Computed values

Q: What does DFT-r2SCAN give for EuSn intermetallic [Cmcm]?
A: The largest site-resolved magnetic moment is 6.90 μ_B, the μ_0M_s is 1.29 T, the absolute spin polarisation at the Fermi level is 80 % and the energy advantage of parallel spin alignment over the best alternative arrangement is 20 meV per magnetic atom.